First-principles data

Calculations on a rearranged form of bare β-Ga2O3(010), after replacing 0.7 O per nm² by S (simulation cell with a 1.37 nm² cross-section parallel to the surface) with r2SCAN+rVV10 yield a highest occupied state of the slab's upper half relative to the vacuum level of -6.91 eV and a lowest unoccupied eigenvalue of the upper half of the slab, aligned to the vacuum level of -4.70 eV.
Calculations on GaN(0001) with a mixed termination of 75% Ga–OH and 25% Ga–H2O, after Cl replaces 1.0 × 10¹⁴ OH per cm² (simulation cell with a 1.05 nm² cross-section parallel to the surface) with HSE06//r2SCAN+rVV10 (remark: the polar slab has an unscreened field; the starting surface has a lower form) yield a highest occupied state of the slab's upper half relative to the vacuum level of -7.27 eV and a lowest unoccupied eigenvalue of the upper half of the slab, aligned to the vacuum level of -3.05 eV.
Calculations on a reorganized form of the bare monoclinic HfO2 (001) facet after HF adsorption to a coverage of 0.9 nm⁻² (simulation cell with a 1.05 nm² cross-section parallel to the surface) with r2SCAN+rVV10 yield a highest occupied state of the slab's upper half relative to the vacuum level of -8.05 eV and a lowest unoccupied eigenvalue of the upper half of the slab, aligned to the vacuum level of -3.17 eV.
Calculations on AlN(10-10), with one OH on each top Al and one H on each top N, after replacing 2.2 OH per nm² by F (simulation cell with a 0.93 nm² cross-section parallel to the surface) with r2SCAN+rVV10 (remark: the starting surface has a lower form) yield a highest occupied state of the slab's upper half relative to the vacuum level of -7.40 eV and a lowest unoccupied eigenvalue of the upper half of the slab, aligned to the vacuum level of -2.28 eV.
With HSE06//r2SCAN+rVV10, we obtain for H-covered amorphous InGaZnO4 (3.4 H/nm², initially bare) (simulation cell with a 1.16 nm² cross-section parallel to the surface) (remark: a rebuilt layer, which a real surface needn't reach; one patch of a glass that a learned potential made) a highest occupied state of the slab's upper half relative to the vacuum level of -5.93 eV and a lowest unoccupied eigenvalue of the upper half of the slab, aligned to the vacuum level of -4.16 eV.
With HSE06//r2SCAN+rVV10, we obtain for initially bare α-quartz SiO2(0001), closed by siloxane bridges, after replacing 1.4 O per nm² by 2 Cl each (1.44 nm² cell) (remark: a rebuilt layer, which a real surface needn't reach) a highest occupied state of the slab's upper half relative to the vacuum level of -9.21 eV and a lowest unoccupied eigenvalue of the upper half of the slab, aligned to the vacuum level of -1.50 eV.
Calculations on HF/a-Al2O3 (coverage 5.4 nm⁻², clean starting surface) (simulation cell with a 1.11 nm² cross-section parallel to the surface) with HSE06//r2SCAN+rVV10 (remark: a rebuilt layer, which a real surface needn't reach; one patch of a glass that a learned potential made; the slab may be too thin) yield a highest occupied state of the slab's upper half relative to the vacuum level of -7.31 eV and a lowest unoccupied eigenvalue of the upper half of the slab, aligned to the vacuum level of -1.83 eV.
Calculations on HBr-dosed m-ZrO2(-111), initially clean, at an uptake of 10.5 HBr nm⁻² (simulation cell with a 1.33 nm² cross-section parallel to the surface) with r2SCAN+rVV10 (remark: a rebuilt layer, which a real surface needn't reach) yield a highest occupied state of the slab's upper half relative to the vacuum level of -7.62 eV and a lowest unoccupied eigenvalue of the upper half of the slab, aligned to the vacuum level of -4.73 eV.
Calculations on initially bare MgO(100), after adsorbing 2.8 HCl per nm² (1.41 nm² cell) with r2SCAN+rVV10 (remark: a rebuilt layer, which a real surface needn't reach) yield a highest occupied state of the slab's upper half relative to the vacuum level of -7.13 eV and a lowest unoccupied eigenvalue of the upper half of the slab, aligned to the vacuum level of -2.18 eV.
With r2SCAN+rVV10, we obtain for SnO2(110) (rutile, initially clean) following 1:2 O-to-Cl exchange of 1.6 O/nm² (simulation cell with a 1.29 nm² cross-section parallel to the surface) (remark: sensitive to the slab's thickness) a highest occupied state of the slab's upper half relative to the vacuum level of -7.92 eV and a lowest unoccupied eigenvalue of the upper half of the slab, aligned to the vacuum level of -6.04 eV.
With HSE06//r2SCAN+rVV10, we obtain for TiO2(110) (rutile, initially clean) following 1:2 O-to-Br exchange of 1.7 O/nm² (simulation cell with a 1.15 nm² cross-section parallel to the surface) (remark: a rebuilt layer, which a real surface needn't reach; sensitive to the slab's thickness) a highest occupied state of the slab's upper half relative to the vacuum level of -8.46 eV and a lowest unoccupied eigenvalue of the upper half of the slab, aligned to the vacuum level of -5.36 eV.
With r2SCAN+rVV10, we obtain for initially bare bixbyite In2O3(111), after adsorbing 10.1 HBr per nm² (1.78 nm² cell) (remark: a rebuilt layer, which a real surface needn't reach) a highest occupied state of the slab's upper half relative to the vacuum level of -7.39 eV and a lowest unoccupied eigenvalue of the upper half of the slab, aligned to the vacuum level of -5.09 eV.